{"formula": "PtMoSe3Te", "sg": "P3m1", "xc": "GGA-PBE", "Fermi-level density of states [states/eV per atom]": 0.443}
{"formula": "germania", "sg": "Cc", "case": "under biaxial strain of -1.5% in the (001) plane", "xc": "LDA", "remark": "doubtful", "direction-averaged hole mass mh (harmonic mean) [m0]": 4.155}
{"formula": "NbTaV2Si4", "sg": "Pmmm", "xc": "MACE-MPA-0 (machine-learned potential)", "wavenumber of the lowest-lying optical phonon at the Brillouin zone centre (negative if imaginary) [cm^-1]": -105.8}
{"formula": "BaPbZr2O6", "sg": "Pmm2", "case": "under biaxial strain of +1% in the (001) plane", "xc": "GGA-PBE", "calculated band-gap energy [eV]": 3.2}
{"formula": "rubidium hexafluorogermanate", "sg": "P-3m1", "xc": "GGA-PBE", "static k value": 8}
{"formula": "dhcp palladium", "case": "under biaxial strain of +1% in the (0001) plane", "xc": "revPBE+SOC", "density of states within about 0.2 eV of the Fermi energy [states/eV per atom]": 2.203, "average vF [10⁵ m/s]": 2.145}
{"formula": "BaV2O4", "sg": "Pca21", "xc": "PBE+U", "lattice parameter a [Å]": 12.92, "unit-cell parameter b [Å]": 5.123, "lattice parameter c [Å]": 5.839}
{"formula": "NiSb2", "sg": "Pnnm", "case": "+1.6% biaxial strain in the (010) plane", "xc": "rev-vdW-DF2", "remark": "without LO-TO splitting", "top zone-centre optical mode [cm^-1]": 225}
{"formula": "PbGeSTe", "sg": "R3m", "xc": "r²SCAN", "effective mass of electrons [m0]": 0.21}
{"formula": "Al2SeS", "sg": "R3m", "xc": "PBE+D3(BJ)", "calculated Eg^dir [eV]": 2.463}
{"formula": "GeSiCSn", "sg": "R3m", "xc": "GGA-PBE", "formation energy [eV per atom]": 0.4}
{"formula": "SiGe3O8", "sg": "Immm", "case": "-3% biaxial strain in the (001) plane", "xc": "GGA-PBE", "direction-averaged hole mass mh (harmonic mean) [m0]": 1.302, "E_strained − E_unstrained [meV per atom]": 38.27, "mean in-plane stress σ∥ (positive = tensile) [GPa]": -22.86}